Compound; Symmetry; Method; Bulk modulus [GPa]
RbIrGe; P4/nmm; r2SCAN; 12
Ca2ZnAs2; Cmc21; r2SCAN+rVV10; 54
LiSi2BO6; C2; r2SCAN; 55
Ni2PtCu2Al5; R-3m; r2SCAN; 167
CaTh2N3F; R-3m; r2SCAN+rVV10; 135
La2CeYTi2O10; Pm; PBEsol; 124
Ca4Y2InO4; I4/mmm; r2SCAN; 85
NaNdS2; R-3m; r2SCAN+rVV10; 47
PbHf(BO3)2; R-3; r2SCAN; 116
MgZr2N3; Pnma; r2SCAN; 230
BiCuTe2; Pnma; r2SCAN+D4; 40
WMoO6; P3; r2SCAN+U; 114
Co2Ga2Rh3Te8; P-3m1; r2SCAN+rVV10; 53
LiMg2InS4; P4/mmm; r2SCAN; 76
Mn2RhAg; P4/mmm; r2SCAN; 121
La5Bi3O12; P212121; r2SCAN+U; 72
HfPt5Zn; P4/mmm; r2SCAN; 198
Zr2N2Po; P42/nmc; r2SCAN; 112
LaTh2NbO8; I-42m; r2SCAN; 129
NaHf3TaC3Se2; R3m; r2SCAN; 139
RbBaBiF6; Cm; r2SCAN+U; 46
Hf2RuOs; Fm-3m; r2SCAN; 222
Bi4Si3Se12; I-43d; r2SCAN; 19
Cs3SiB11H2; C2/m; r2SCAN+rVV10; 54